transition state of the gas-phase abstraction Ni(tmeda)Cl2 + NH2 → Ni(CH3N(CH3)CH2CHN(CH3)CH3)Cl2 + NH3, doublet path; tmeda: tetramethylethylenediamine | ωB97X-D3(BJ) (remark: spin-contaminated) | magnitude of the imaginary frequency: 1057 cm-1 | Ni-N distance (additional bond between the two reactants): 1.91 Å | Ni-N Mayer bond order (additional bond between the two reactants): 0.58 | total Hirshfeld charge on the first reactant's atoms: -0.09 e | net spin population on the first reactant's atoms: 0.50
transition state of the gas-phase abstraction Si(CH3)3(N(CH3)2) + CF3 → Si(CH3)3(N(CH2)(CH3)) + CHF3, doublet path | ωB97X-D3(BJ) | magnitude of the imaginary frequency: 938 cm-1 | total Hirshfeld charge on the first reactant's atoms: 0.09 e | net spin population on the first reactant's atoms: 0.40
the transition state of the gas-phase ligand exchange VOCl3 + Al(N(CH3)2)3 → VO(N(CH3)2)Cl2 + Al(N(CH3)2)2Cl, singlet path, step 1 of 2 | ωB97X-D3(BJ) | magnitude of the imaginary frequency: 70 cm-1 | total Hirshfeld charge on the first reactant's atoms: -0.17 e
the transition state of the gas-phase protolysis SiH2(OCH3)2 + H2 → SiH3OCH3 + CH3OH, singlet path | ωB97X-D3(BJ) | magnitude of the imaginary frequency: 1098 cm-1 | Si-H distance (additional bond between the two reactants): 1.92 Å | Si-H Mayer bond order (additional bond between the two reactants): 0.16 | total Hirshfeld charge on the first reactant's atoms: 0.01 e
transition state of the gas-phase protolysis Zr(N(CH3)2)4 + N2H4 → Zr(N(CH3)2)3(NH2NH) + HN(CH3)2, singlet path | ωB97X-D3(BJ) | magnitude of the imaginary frequency: 1134 cm-1 | total Hirshfeld charge on the first reactant's atoms: -0.13 e
transition state for the gas-phase protolysis reaction Mo(NH₂)₂Cl₃ + NH₃ → Mo(NH₂)₃Cl₂ + HCl, doublet path | ωB97X-D3(BJ) | magnitude of the imaginary frequency: 708 cm-1 | total Hirshfeld charge on the first reactant's atoms: -0.07 e | net spin population on the first reactant's atoms: 0.98
transition structure for formation of WH(O)₂Cl and Al(CH₃)₂Cl via gas-phase ligand exchange of WO₂Cl₂ with AlH(CH₃)₂, singlet path, step 2 of 2 | ωB97X-D3(BJ) | magnitude of the imaginary frequency: 182 cm-1 | total Hirshfeld charge on the first reactant's atoms: -0.14 e
the transition state of the gas-phase protolysis Hf(OH)2Cl2 + H2O → Hf(OH)3Cl + HCl, singlet path | ωB97X-D3(BJ) | magnitude of the imaginary frequency: 227 cm-1 | total Hirshfeld charge on the first reactant's atoms: 0.03 e
transition structure for formation of NbHCl₄ and GeH₃Cl via gas-phase ligand exchange of NbCl₅ with GeH₄, singlet path | ωB97X-D3(BJ) | magnitude of the imaginary frequency: 255 cm-1 | Nb-Ge distance (additional bond between the two reactants): 3.28 Å | Nb-Ge Mayer bond order (additional bond between the two reactants): 0.20 | total Hirshfeld charge on the first reactant's atoms: -0.08 e
transition state of the gas-phase ligand exchange Rh(EtCp)(CO)2 + Al(CH3)3 → Rh(CH3)(CO)2 + Al(EtCp)(CH3)2, singlet path, step 1 of 2 | ωB97X-D3(BJ) | magnitude of the imaginary frequency: 145 cm-1 | total Hirshfeld charge on the first reactant's atoms: 0.25 e
transition structure for formation of SnH₂(CH₃)₂ and AlH₂(CH₃) via gas-phase ligand exchange of SnH(CH₃)₃ with AlH₃, singlet path | ωB97X-D3(BJ) | magnitude of the imaginary frequency: 216 cm-1 | Sn-Al distance (additional bond between the two reactants): 2.86 Å | Sn-Al Mayer bond order (additional bond between the two reactants): 0.26 | total Hirshfeld charge on the first reactant's atoms: 0.17 e
the transition state of the gas-phase protolysis In(CH3)Cl2 + HCl → InCl3 + CH4, singlet path | ωB97X-D3(BJ) | magnitude of the imaginary frequency: 1236 cm-1 | total Hirshfeld charge on the first reactant's atoms: 0.03 e